Calculated properties

In3AlP3Sb [Pmm2, orthorhombic], under biaxial strain of +3% in the (100) plane by vdW-DF2 -> lowest ω_opt(Γ) (< 0 if imaginary) 56.40 cm-1
Mn4GaAl [Cmmm, orthorhombic], under biaxial strain of -1.2% in the (001) plane by r2SCAN+rVV10 -> average volume per atom 11.1 Å³/atom
IrRhZnGa [F-43m] by AM05 -> E_f -0.50 eV per atom
Pb4S3Te [C2/m, monoclinic] by rSCAN (remark: doubtful: it includes the strain energy of another functional's geometry) -> E_f -0.61 eV per atom
Ta2Ti3Mn [R-3m, rhombohedral] by SOGGA -> average volume per atom 15.5 Å³/atom
Al3PSb2 [I-4m2, tetragonal], under biaxial strain of -3% in the (001) plane by HSE06 -> calculated bandgap energy 1.35 eV
TaMo3CN [Imm2] by r²SCAN -> E_f -0.36 eV per atom
YSc6AlN8 [Cmmm, orthorhombic] by r²SCAN -> lowest ω_opt(Γ) (< 0 if imaginary) 125.1 cm-1
HgBe5S3Se3 [P3m1] by r²SCAN (remark: without LO-TO splitting) -> ω_max(Γ) 629 cm-1
CaAuZn2Si [I4mm, tetragonal], uniaxial strain ∥ [100]: -3.6% by LDA -> lowest ω_opt(Γ) (< 0 if imaginary) 96.05 cm-1
SiSSe [Ima2, orthorhombic] by PBEsol+D3 (remark: doubtful: it relaxed to a cell whose proportions differ from the given one's by over 8%) -> calculated Eg^dir 2.152 eV
AuRhS2 [R-3m, rhombohedral] by PBEsol -> mass density 8.163 g/cm³, avg. NN distance rNN 2.300 Å, cell parameter a 3.520 Å, average distance from the Rh site to its 6 nearest neighbors 2.342 Å
CsNa2ScP2O8 [P-3m1, trigonal] by r2SCAN+D3(BJ)-ATM (remark: doubtful) -> hole eff. mass (directional harmonic avg.) 2.285 m_0
InSbCl6 [P312] by vdW-DF-cx -> hole eff. mass (directional harmonic avg.) 1.735 m_0, GH 5.02 GPa, Young's modulus (Voigt–Reuss–Hill average) 13.04 GPa, c11 27.94 GPa, c12 14.19 GPa
Ruddlesden-Popper Ba2SnO4 [I4/mmm] by r²SCAN (remark: without LO-TO splitting) -> ω_max(Γ) 605 cm-1
La2YF3Br6 [C2/m, monoclinic] by HSE06+D3(BJ) -> calculated bandgap energy 4.65 eV
Ba2SbBr [R-3m, rhombohedral] by LDA -> calculated bandgap energy 0.88 eV
TaRhAuMn [I-4m2, tetragonal] by HSE06 -> N(E) within ~0.4 eV of EF 0.282 states/eV per atom, GH 71.80 GPa, Young's modulus (Voigt–Reuss–Hill average) 190.7 GPa, Γ-point frequency of the computational cell's topmost phonon branch 221.6 cm-1, maximum local spin moment 4.132 μ_B, ν_VRH 0.328
Ti4CSb2P [P-3m1] by OFR2 -> E_f -0.81 eV per atom
Sr2LaAgF8 [I4/mmm], on the lattice of Ca2LaAgF8 by PBEsol (remark: without LO-TO splitting) -> ω_max(Γ) 438 cm-1
BaPtZnAl2 [I4mm, tetragonal] by AM05+SOC -> N(E) within ~0.2 eV of EF 0.663 states/eV per atom
D0a TiCu3 by WC -> N(E) within ~0.2 eV of EF 0.661 states/eV per atom
BaPt2BAs [I4mm, tetragonal] by HSE06 -> average volume per atom 20.0 Å³/atom
La2CdCu [P4/mmm, tetragonal], in the La2AgCu lattice by GAM -> product of resistivity and electron mean free path in the ab plane 13.10 10⁻¹⁶ Ω m², c-axis resistivity–mean free path product 14.82 10⁻¹⁶ Ω m²